First-principles data

PET-OMat, harmonic, on a structure that the potential relaxed and DFT didn't predicts that rock salt NaF has a TO phonon at Γ of 228 cm⁻¹. Experiment gives it a zone-centre TO phonon of 244 cm⁻¹ (cubic). r2SCAN-L gives NaI (Fm-3m, cubic) a TO phonon at Γ of 115 cm⁻¹. Measurements on it find a zone-centre TO phonon of 120 cm⁻¹ (rock-salt, neutron scattering). r2SCAN+U predicts that orthorhombic FeYO3 (Pnma, orthorhombic) (remark: the highest polar mode's) has a TO phonon at Γ of 553 cm⁻¹. revPBE gives CrK2O4 (Pnma, orthorhombic) (remark: it relaxed far from the starting structure; the highest polar mode's) a TO phonon at Γ of 906 cm⁻¹. vdW-DF3-opt2 gives B2 CsBr a TO phonon at Γ of 76.9 cm⁻¹. Measurements on it find a zone-centre TO phonon of 73 cm⁻¹ (CsCl type, infrared reflectivity oscillator fit). RPBE predicts that 2H-SnS2 (P-3m1) (remark: it relaxed far from the starting structure; the highest polar mode's) has a TO phonon at Γ of 330 cm⁻¹. r2SCAN-L predicts that B2 TlBr has a TO phonon at Γ of 35.6 cm⁻¹. In experiments on it, the zone-centre TO phonon is 43 cm⁻¹ (infrared reflectivity oscillator fit). rVV10 gives NaCl a TO phonon at Γ of 176 cm⁻¹. As measured, it has a zone-centre TO phonon of 165 cm⁻¹ (300 K, absorption spectra). PBEsol, harmonic, on the crystal relaxed again in that predicts that InAs has a TO phonon at Γ of 209 cm⁻¹. In the lab, it shows a zone-centre TO phonon of 218 cm⁻¹ (300 K, Raman). DFT (LDA) gives spinel Co2ZnO4 (remark: the highest polar mode's) a TO phonon at Γ of 659 cm⁻¹. DFT-r2SCAN predicts that SnCs2I6 (Fm-3m, cubic) (remark: the highest polar mode's) has a TO phonon at Γ of 158 cm⁻¹. vdW-DF3-opt2 predicts that B2 CsI has a TO phonon at Γ of 65.1 cm⁻¹. As measured, it has a zone-centre TO phonon of 62 cm⁻¹ (infrared reflectivity oscillator fit).